Calculated properties

## YBC3 (Pbam)
DFT (PBE) results
volume: 10.1 Å³/atom